Simulation summary

rhombohedral CdPb2S4Sn in No. 160 was studied in DFT (r2SCAN), where its volume equals 24.5 Å3/atom.

Within rev-vdW-DF2, orthorhombic Ga5N2P3 in No. 44 (remark: doubtful: it includes the strain energy of another functional's geometry) is found to have a formation energy from the elements of -0.32 eV per atom.

Within DFT (LDA), monoclinic CGeSi3Sn5 in No. 8 is found to have a volume of 23.6 Å3/atom.

Within DFT (r2SCAN), hexagonal GeNbPd in No. 189 is found to have a formation energy from the elements of -0.47 eV per atom.

monoclinic As2Au2CsK3 in No. 6 was studied in DFT-PBEsol, where its bulk modulus equals 21 GPa.

CsRbO2 in C2221 was studied in DFT (r2SCAN), where its conduction-band effective mass equals 1.13 m₀.

Within DFT (r2SCAN), rhombohedral AgBiBr6Li2 in No. 146 is found to have a static dielectric constant ε0 of 14.6.

tetragonal SiTaTi in No. 139 was studied in hybrid DFT (HSE06), where its elastic stiffness coefficient c33 equals 380.7 GPa, its elastic stiffness coefficient c44 equals 102.4 GPa, its ν (Hill average) equals 0.281, its longitudinal sound velocity vl (polycrystalline) equals 5.895 km/s, its S-wave velocity of the polycrystalline material equals 3.252 km/s and its Debye temperature ΘD from the average sound velocity equals 432.7 K.